Computed values

- Mo1 Ti4 [P2_1/m], (100) surface plane, 8.9 Å film: HISS (remark: doubtful: it includes the strain energy of another functional's geometry) surface energy σ 2.4 J/m²
- O2 Zr3 [R-3c], (10-11) surface plane, 11.5 Å film: DFT-PBEsol surface energy σ 1.9 J/m²
- Ba5Bi2O2 [C2/m], (110) surface, 10.3 Å film: DFT-r2SCAN surface energy σ 0.4 J/m²
- geikielite (MgTiO3) [R-3], (10-11) surface, 4.2 Å film: DFT-r2SCAN surface energy σ 1.3 J/m²